Calculated properties

NbPd2 [Immm], +3% uniaxial strain along [100] / r2SCAN / first-shell Pd bond distance (max.): 2.916 Å / mean ε_trans: -1.005 %